Calculated properties

We ran derived from our DFT code (r2SCAN) and from the RPA on formation and cohesion (on r2SCAN's orbitals) on Pb2HfZrO6 in Cm and found that its absolute difference between the RPA and DFT formation energies is 0.009 eV per atom.

When Bi$_4$Au$_3$O$_{12}$ in Im-3, #204 is calculated with derived from our DFT code (r2SCAN) and from the RPA on formation and cohesion (on r2SCAN's orbitals), the absolute difference between the RPA and DFT formation energies is 0.078 eV per atom.

When cubic NbC is calculated with derived from our DFT code (r2SCAN) and from the RPA on formation and cohesion (on r2SCAN's orbitals), the absolute difference between the RPA and DFT formation energies is 0.024 eV per atom.

When MgRh$_6$Ge$_3$P in P-6m2, #187 is calculated with derived from VASP (r2SCAN) and from the RPA on formation and cohesion (on r2SCAN's orbitals), the absolute difference between the RPA and DFT formation energies is 0.039 eV per atom.

When Li$_2$Pt in P6/mmm, #191 is calculated with derived from VASP (r2SCAN) and from the RPA on formation and cohesion (on r2SCAN's orbitals), the absolute difference between the RPA and DFT formation energies is 0.051 eV per atom.